Simulation summary

With r2SCAN ΔSCF on r2SCAN+rVV10 geometries, we obtain for an N atom (in C4H11NSi; bonded to 2 C and Si) of the adsorbed product of the step N-SiH2(NEt2)* + H → N-SiH2(NEtCHMe)* + H2 (earlier: SiH2(NEt2)2 binds at N-H and loses NEt2 as HNEt2) on NH₂/NH-terminated β-Si₃N₄(0001) with 6.0 NH₂ nm⁻² and 6.0 NH nm⁻² (0.67 nm⁻² coverage) (remark: its lab check passed, but had no case like this; the product may have lower forms) a N 1s core-level binding energy (CLBE, from the surface's pre-adsorption vacuum level, aligned to one measured peak) of 402.91 eV, a N 1s relative binding energy (substrate line set to zero) of 2.49 eV, a N 1s BE shift from the substrate line (initial-state part only) of 1.91 eV and a final-state (screening) contribution to the N 1s binding energy shift from the substrate line of 0.58 eV.